{"compound": "1T-GeI2 (01-12) surface", "method": "r2SCAN+D4", "γ_surf [J m-2]": 0.16}
{"compound": "LaBN2", "space_group": "No. 167", "method": "r2SCAN", "crystallographic density D_x [g/cm³]": 5.66, "ΔE vs. competing phases [meV atom⁻¹]": 16, "cohesive energy [eV atom⁻¹]": 6.47}
{"compound": "TaC on a 1.8 nm/0.5 nm HfO2/SiO2 gate dielectric (3 C in the O plane)", "method": "PBE", "gate voltage at threshold [V]": 0.327, "log₁₀ of the gate current density J_g [A/cm²]": -2.80, "channel charge Q_ch/q [10¹²/cm²]": 6.78, "effective work function (EWF) [eV]": 4.52, "work of separation [J m-2]": 8.48}
{"compound": "CuKrAt", "space_group": "P4/nmm", "method": "r2SCAN+D4", "crystallographic density D_x [g/cm³]": 5.56, "ΔE vs. competing phases [meV atom⁻¹]": 38}